{"formula": "Rh", "sg": "Fm-3m", "case": "randomly placed Cl atoms on Rh sites, 2.9 per 100 lattice sites", "xc": "r2SCAN on PBEsol geometries", "N(E_F) [states/(eV atom)]": 1.2}
{"formula": "zincblende ZnS(110) surface with one H₂S adsorbed per surface Zn atom and 1/3 of the molecules dissociated to SH + H", "case": "band of the Si-S stretch of SH bonded to Si and Zn (one mode per cell) at the reacting site after the step S-H* + SiMe3(NMe2) → S-SiMe3* + HNMe2, simulation cell of 1.2 nm²", "xc": "GGA-PBEsol", "remark": "the product may have lower forms", "average bond length for the stretching mode [Å]": 2.216}
{"formula": "monoclinic HfO₂", "case": "As dopant on a Hf site, charge state +1, free-carrier scattering neglected, directionally averaged", "xc": "PBEsol (partly with r2SCAN force constants) + T-matrix and Boltzmann transport", "remark": "the same calculation in r2SCAN missed its lab check on dopants that give free carriers; the defect's scattering is probably a little low; the host's anharmonic force constants fit less well than usual", "κ_L at 300 K with 1 × 10¹⁷ defects/cm³ [W/m·K]": 13.1, "κ_L at 300 K with 1 × 10¹⁸ defects/cm³ [W/m·K]": 13.1, "lattice thermal conductivity (LTC) with 1 × 10^19 defects/cm^3 at T = 300 K [W/m·K]": 12.9, "lattice thermal conductivity at 300 K for a defect concentration of 1 × 10²⁰ cm⁻³ [W/m·K]": 11.2, "lattice part of the thermal conductivity at 300 K with 1 × 10²¹ defects per cm³ [W/m·K]": 6.55}
{"formula": "AlN", "case": "pair made of a Si dopant on an Al site and a missing Al atom, charge 0, spin 1, about C1 symmetry, nucleus: Si with 4 N at 1.69 to 1.80 Å, part of the defect, 5.01 Å from the atom with the most spin", "xc": "HSE", "N↑ − N↓ in the atom's Voronoi cell [electrons]": 0.000}
{"formula": "interstitial F atom at the commensurate interface between the Si-terminated (111) surfaces of CoSi₂ and 3C-SiC", "case": "1.10 nm² of interface per solute atom, surface cell ratio 9:13, relative rotation 13.9°, residual SiC strain 1.5% / 1.5%", "xc": "RPBE", "remark": "not checked against measurements; an idealized interface, with no sites tried inside the SiC", "segregation energy from its most stable form, which pushes one Co off its site into an interstice, in bulk CoSi2 (negative if bound) (most stable site) [eV]": -1.97}
{"formula": "Ni solute at the Σ5(210)[001] STGB in bcc Mo", "case": "1 solute atom per 0.89 nm²", "xc": "r²SCAN", "remark": "not checked against measurements", "surface segregation energy from a substitutional site in bulk Mo, solute at its most stable site on either fracture surface (negative if bound) [eV]": -1.64}
{"formula": "the gas-phase dissociative electron attachment e⁻ + SiMe2F(NHSiMe3) → SiMeF(NHSiMe3)⁻ + CH3", "xc": "CCSD(T)//ωB97X-D3(BJ)", "remark": "not checked against measurements", "thermochemical threshold at 0 K [eV]": 2.69}
{"formula": "amorphous InGaO_x (In/Ga = 2/1)", "case": "O atom (bonded to 3 In and 1 Ga; 3.20 Å from the defect) at interstitial H (charge -1; as H on metal; nearest metals In at 2.0 Å, In at 2.0 Å, Ga at 3.0 Å, Ga at 3.2 Å and In at 3.5 Å)", "xc": "r²SCAN", "remark": "such values missed their lab check; a learned potential made the glass; usually not the lowest form at this charge; includes a lasting rearrangement of the glass", "C_Q(¹⁷O) [MHz]": 2.29, "electric field gradient asymmetry parameter": 0.56}
{"formula": "fluorinated α-Al₂O₃(0001) with 15.3 F/nm²", "case": "ligand transfer F* + AlCl2(CH3) → Cl* + AlFCl(CH3), which hands Cl to a top Al atom (originally bonded to 3 O and 3 F), cell area 1.37 nm²", "xc": "r2SCAN+rVV10", "remark": "not checked against measurements", "reactant adsorption energy before reaction (negative means binding) [eV]": -0.40, "energy of reaction from isolated reactants to desorbed products, with the surface in its most stable structure found [eV]": 0.91}
{"formula": "S-site-doped 2H-MoS₂ (P63/mmc) with an atomic ratio Sb/(S + Sb) of 1% (3.7×10²⁰ cm⁻³)", "case": "layered crystal in bulk form, neutral dopant superlattice, r2SCAN+rVV10 cell parameters of the undoped host, SOC excluded", "xc": "r2SCAN on r2SCAN+rVV10 geometries", "remark": "not checked against measurements", "rms hole–impurity matrix element times supercell volume at momentum transfer 0.46 Å⁻¹, 0.31 eV from the band edge [eV Å³]": 63}
{"formula": "4H-SiC", "case": "pair made of a F dopant on a C site and a Ge dopant on a Si site, 4H polytype, charge -1, C1 symmetry, atom: the defect's F, with 1 Si as neighbours", "xc": "PBEsol at r2SCAN's lattice", "Einstein frequency along the stiffest axis (all other atoms fixed) [cm^-1]": 534}
{"formula": "clean RuAl(110) surface", "case": "ordered monolayer of the carboxylic acid C5H10O2 (R-COOH → RCOO* + ½ H2, R = butyl), coverage 5.32 molecules nm⁻², 2 per surface cell", "xc": "rev-vdW-DF2", "remark": "this kind of calculation missed its lab check; r2SCAN+rVV10's magnetism here may be an artefact; such changes were mostly too negative", "work-function modification Δϕ due to the coating [eV]": -1.60}
{"formula": "clean GaAs(110)", "case": "O atom (bonded to C and Si, and to Ga of the surface; one of 2 alike) of intact adsorbed Si(OEt)4, surface concentration Γ = 0.74 nm⁻²", "xc": "r2SCAN+rVV10", "bonded O–C distance [Å]": 1.47, "bonded O–Si distance [Å]": 1.66, "distance from adsorbate O to the bonded surface Ga atom [Å]": 2.18, "perpendicular height above the outermost heavy atom of the adsorbate-free substrate [Å]": 1.3}
{"formula": "CH₄ adsorbate on Al/Cu-terminated θ-phase CuAl₂(101)", "xc": "rev-vdW-DF2", "ΔZPE_ads [eV]": 0.02, "net charge of the adsorbed species by Bader analysis [e]": -0.03, "work function change upon adsorption at one adsorbate per 1.41 nm² [eV]": -0.04, "ω_max of the adsorbate (harmonic) [cm^-1]": 3054}
{"formula": "perovskite NaTaO3", "case": "(111) film at -2% biaxial strain, space group P21/c", "xc": "GGA-PBEsol", "remark": "not checked against measurements", "softest optical mode frequency at Γ (20 atoms per cell, LO-TO splitting not included) [cm^-1]": 61, "Gamma-point frequency of the top optical branch (20-atom cell, nonanalytic term omitted) [cm^-1]": 949}
{"formula": "an N vacancy near the interface of Al2O3 on GaN(0001)", "case": "3.5 Å into the GaN from interface 2, the N face, (000-1), of GaN against Al2O3, total charge +2, reaction: H in the N vacancy → the vacancy + H on a nearby anion", "xc": "r²SCAN", "remark": "one path at one site in one model; only H's modes are counted; not checked against measurements", "zero-point vibrational energy (ZPVE) correction to the forward barrier height, with H [eV]": 0.004, "ZPE correction to E_a,fwd with D in place of H [eV]": 0.003, "ΔE_ZPE,rev (H) [eV]": -0.160, "zero-point correction to the reverse barrier with deuterium [eV]": -0.113, "reaction-energy shift from zero-point motion for ¹H [eV]": 0.165, "ΔE_ZPE (reaction, D) [eV]": 0.116}
{"formula": "the aqueous cleavage of the Si-Si bond of Si(OH)3-Si(OH)3 (a cluster model of silicon) by OH⁻", "case": "3 further explicit waters, etchant at 1 mol/L, associative path", "xc": "ωB97M-V/SMD//B3LYP-D4", "remark": "this method missed its lab check; the change with temperature is unreliable; B3LYP-D4 and ωB97M-V disagree, so the saddle may be misplaced", "Gibbs free energy barrier at 80 °C (largest rise from the reactants or any preceding minimum) [kJ mol⁻¹]": 47.3, "log10 of the per-bond transition state theory rate in s⁻¹ at 80 °C in 1 M etchant": 5.9}
{"formula": "a single Ag adatom on Ru(0001) under 1.5% of biaxial compression", "xc": "GGA-PBEsol", "remark": "not checked against measurements", "surface migration energy by the hopping mechanism, easiest direction [eV]": 0.069}
{"formula": "amorphous InZnO_x (In/Zn = 1/2)", "case": "Zn atom (bonded to 3 O; to 4 O without the defect; 1.75 Å from the defect) at an O vacancy holding one H (charge -1; as H on metal; the missing O was bonded to 4 Zn; nearest metals Zn at 1.7 Å, Zn at 1.7 Å, Zn at 1.9 Å, Zn at 2.3 Å and Zn at 3.2 Å)", "xc": "LAK on r2SCAN geometries", "remark": "such values missed their lab check; a learned potential made the glass; it may ionize in a larger cell; metals trap two of the electrons, and in HSE06 such forms are almost never as stable as charge +1", "⁶⁷Zn quadrupole coupling constant (C_Q) [MHz]": 12.4}
{"formula": "shorted ferroelectric capacitor of (001)-oriented HfO₂ (space group Pca2_1) with LaO-terminated LaNiO₃(001) electrodes", "case": "film thickness 8 cation planes, cubic perovskite LaNiO₃ matched to the film, single-domain model with abrupt interfaces, polarization counted from cubic fluorite", "xc": "self-consistent HSE06 on r2SCAN+rVV10 geometries", "remark": "not checked against measurements; the electrode is strained by up to 6.6%; an electrode reconstructed; a hybrid is unreliable in the metal", "internal electric field along the film normal (positive along the polarization) [MV/cm]": -3.9}
{"formula": "CuAu-ordered Ga₀.₅Al₀.₅As", "case": "N interstitial defect, atomically ordered alloy, growth limit most favourable to defect formation, nitrogen chemical potential of -2.01 eV measured from the element", "xc": "r2SCAN with HSE06 band edges", "remark": "a lower state may be missing; the defect may not keep this charge in a larger cell; not checked against measurements", "defect formation energy at the valence band maximum (q = +2) [eV]": 4.24}
{"formula": "hexagonal La₂O₃", "case": "pair made of a Hf dopant on a La site and a missing La atom, charge -3, spin 1/2, about C1 symmetry, nucleus: La with 7 O at 2.32 to 2.76 Å, 3.86 Å from the atom with the most spin", "xc": "r2SCAN on HSE06 geometries", "remark": "not fully relaxed; probably depends on the cell's size", "N↑ − N↓ in the atom's Voronoi cell [electrons]": 0.007}
{"formula": "an extra Nb atom in amorphous Pd80Si20", "case": "relaxed from the largest voids, mean over sites", "xc": "r²SCAN", "remark": "not checked against measurements; a learned potential made the glass; other atoms move most in some hops", "transition-state solution energy for the easiest hop, relative to bulk niobium [eV]": 1.02}
{"formula": "reaction Ir(cod)(Cp)* → Ir(cyclo[CCHCHCHCH])(cod)* + H* on Ir(100)", "case": "cod: 1,5-cyclooctadiene", "xc": "harmonic transition-state theory on rev-vdW-DF2", "remark": "this method missed its lab check on barriers", "log10 k_fwd (s⁻¹) at 200 °C": 9.2, "log10 k_fwd (s⁻¹) at 300 °C": 9.8, "log10 k_fwd (s⁻¹) at 400 °C": 10.2, "log10 of the reaction probability per gas-surface collision at 300 °C": 0.0}